Computed values

With HSE06, we obtain for a neutral Se vacancy (site 6 of 6) in a sheet of Hf3ZrS2Se6 (36 atoms/cell) a computed largest energy gap near the Fermi level of 1.589 eV.
With vdW-DF3-opt2, we obtain for the CaAuZn3(110) surface in Cmcm, #63 (5.1 Å thick layer) (remark: doubtful) an electronic density of states near the Fermi level (within about 0.2 eV) of 0.460 states/eV per atom.
Experiment gives undoped MgSiO3 (enstatite, Pbca) a band gap of 8.8 eV (300 K, normal-incidence specular reflectance). With DSH, we obtain for H substituting for O in akimotoite (MgSiO3) in R-3 (1 in 42) a computed largest energy gap near the Fermi level of 4.995 eV, a computed highest occupied to lowest unoccupied eigenvalue gap of 4.040 eV, a M_tot per cell of 1 Bohr magnetons and a largest local magnetic moment (spin contribution) of 0.171 Bohr magnetons.
With r2SCAN, we obtain for the Cd2SeTe(100) surface in P4/nmm, #129 (6.2 Å thick layer) (remark: doubtful) an electronic density of states near the Fermi level (within about 0.2 eV) of 0.293 states/eV per atom.
Calculations on a P dopant on an O site (site 4 of 4) in CaCuW2O8 in P-1, #2 (1 out of 32) with r²SCAN+D3(BJ) (remark: doubtful: it includes the strain energy of another functional's geometry) yield a ΔE_sub of 5.42 eV.
With LDA, we obtain for Ga4Al6P5Sb5 in Cm, #8 (remark: doubtful: it includes the strain energy of another functional's geometry) an E_f of -0.24 eV per atom.
With PBEsol, we obtain for the (010) surface of Ba2SrIn2As4 in C2/m (6.5 Å film) a surface energy of 0.63 J m-2.
Calculations on a Pb dopant on an Y site in orthorhombic LaYO3 (1 out of 8) with TM (remark: doubtful: it includes the strain energy of another functional's geometry) yield a ΔE_sub of 7.24 eV.
With r2SCAN, we obtain for the PdFeOTe(101) surface in P4/nmm, #129 (7.0 Å thick layer) (remark: doubtful: this method may have relaxed the cell to another structure than the given one) a total magnetic moment per atom of 1.07 Bohr magnetons per atom.
Calculations on an I dopant on a Te site (site 1 of 2) in LaYCu2O2Te2 in P4mm, #99 (1 out of 8) with PBEsol yield a ΔE_sub of 0.50 eV.
Calculations on the La4RhIn(001) surface in C2/c, #15 (5.6 Å thick layer) with HSE06 (remark: doubtful: it includes the strain energy of another functional's geometry) yield a surface energy of 0.76 J m-2.
Calculations on a Lu dopant on a La site in LaGa2Al2 in I4/mmm, #139 (1 out of 9) with PBEsol yield an electronic density of states near the Fermi level (within about 0.4 eV) of 0.436 states/eV per atom.
Calculations on Lu2ZnO4 in C2/m, #12 with PBEsol yield an a of 13.13 Å, a b-axis lattice constant of 3.438 Å and a c of 9.594 Å.
With HSE06, we obtain for a neutral Pd vacancy (site 2 of 4) in TiPd9Al2 in P4/mmm (48-atom cell) an electronic density of states near the Fermi level (within about 0.4 eV) of 0.339 states/eV per atom.
Calculations on a Sr dopant on a Zr site in Ruddlesden-Popper Ba2ZrO4 (1 out of 5) with revPBE0 yield a computed largest energy gap near the Fermi level of 3.675 eV, a computed highest occupied to lowest unoccupied eigenvalue gap of 0.848 eV, a M_tot per cell of 2 Bohr magnetons and a largest local magnetic moment (spin contribution) of 0.861 Bohr magnetons.
Calculations on a Si dopant on a Te site (3-fold site) in β-As2Te3 in R-3m, #166 (1 out of 21) with HSE06 yield a computed highest occupied to lowest unoccupied eigenvalue gap of 0.175 eV.
With LDA, we obtain for Hf6CuZn5 in C2/m an electronic density of states near the Fermi level (within about 0.4 eV) of 0.723 states/eV per atom.
With PET-OMat-S (machine-learned potential), we obtain for V4CoNi4 in I4/mmm, #139 a Hill shear modulus of 59.56 GPa, a VRH-averaged elastic modulus E of 162.5 GPa, an elastic stiffness c11 of 273.3 GPa, an elastic stiffness c12 of 153.0 GPa, an elastic stiffness c13 of 179.3 GPa and an elastic stiffness c33 of 230.1 GPa.
Calculations on the (10-10) surface of Pt2Pd7 in P-62m (6.6 Å film) with vdW-DF-cx yield an electronic density of states near the Fermi level (within about 0.2 eV) of 2.256 states/eV per atom.
With WC, we obtain for the (0001) surface of Nb4W3 in R-3m (19.4 Å film) (remark: doubtful) an electronic density of states near the Fermi level (within about 0.2 eV) of 0.708 states/eV per atom.
Calculations on the YTlSSe(11-20) surface in P6_3mc, #186 (4.0 Å thick layer) with HISS yield a computed minimum direct band gap of 3.678 eV.
Calculations on the HfZn8(110) surface in I4/mmm, #139 (11.7 Å thick layer) with HSE06 yield an electronic density of states near the Fermi level (within about 0.2 eV) of 0.324 states/eV per atom.
Calculations on Zn4Si3GeO12 in P-1 with PBEsol yield a B_0 of 251 GPa.
Calculations on CsCdBrCl2 in P4/mmm, #123 with r2SCAN yield a mass per unit volume of 4.277 g/cm³, a mean distance to the closest neighbouring atom of 2.882 Å, an average distance from Cl to its 2 nearest neighbors of 2.639 Å and an average distance from Br to its 2 nearest neighbors of 2.760 Å.
With HISS, we obtain for a sheet of TiF in R-3m, #166 (2 ML) an E_vac − E_F of 3.77 eV.
Calculations on La2Zr2BiSb in Fmm2 with HSE06 yield an atomic volume of 28.6 Å³/atom.
With SevenNet-l3i5+D3(BJ) (machine-learned potential), we obtain for half-Heusler TiCoAs in F-43m, #216 an atomic volume of 14.4 Å³/atom.
With PBEsol+DMFT, we obtain for ilmenite NiTiO3 a largest lasting magnetic moment of any d shell in the paramagnetic regime of 1.845 Bohr magnetons and a largest instantaneous d-shell magnetic moment of 1.892 Bohr magnetons.
With MVS, we obtain for NaLiMgTe2 in Cm, #8 a m_h* (harmonic average over directions) of 0.773 m₀.
With LDA, we obtain for a neutral Si vacancy (8-fold site) in Sc3Si5 in P1, #1 (32 atoms/cell) an electronic density of states near the Fermi level (within about 0.4 eV) of 0.385 states/eV per atom.
With HSE06, we obtain for Cd4SeSTe2 in I-4, #82 a Debye temperature Θ_D from the average sound velocity of 182.3 K.
With r2SCAN, we obtain for CeHg3 in P6_3/mmc, #194 a computed VBM–CBM gap of 0.00 eV.